DFT results

vacuum-separated HfO₂ (111) slab containing 5 cation planes and constructed from the non-centrosymmetric orthorhombic structure (space group Pca2_1), c as the polar axis, 4 surface oxygen exchanged one-for-one for NH on each side per 45 Å² cell
functional: one-shot HSE06 on r2SCAN+rVV10 orbitals and geometries
remark: not checked against measurements
energy of the crystal that it was cut from relative to the bulk monoclinic (P21/c) phase: 71.9 meV per cation

vacuum-separated Hf₀.₅Zr₀.₅O₂ (011) slab containing 8 cation planes and constructed from the non-centrosymmetric orthorhombic structure (space group Pca2_1), polar axis c, Hf and Zr in alternate planes, with 1 × (O replaced by NH) on each face per 37 Å² cell, faces named by its polarization as cut
functional: HSE06 on r2SCAN+rVV10 geometries
remark: not checked against measurements
energy of the crystal that it was cut from relative to the bulk monoclinic (P21/c) phase: 66.5 meV per cation

vacuum-separated ZrO₂ (001) slab containing 2 cation planes and constructed from the non-centrosymmetric orthorhombic structure (space group Pca2_1), c as polar axis, positive polar surface functionalized with OH⁻ and negative one with H⁺, areal density 1 per 27 Å² each
functional: r2SCAN+rVV10
remark: not checked against measurements
energy of the crystal that it was cut from relative to the bulk monoclinic (P21/c) phase: 34.8 meV per cation